the aqueous half-reaction [Cu(H2O2)(O2)(H2O)4]⁺ + e⁻ ⇌ [Cu(HO2)2(H2O)3] + H2O, ligand, in any protonation state: peroxide by r²SCAN-D4/SMD//B3LYP-D4 with no outer waters and a literature proton hydration energy (remark: the same calculation in ωB97M-V/SMD missed its lab check; the method's mean absolute error on like measurements is 0.26 V; a ligand is largely a radical, so the oxidation state is only formal) → standard half-cell reduction potential versus SHE 0.35 V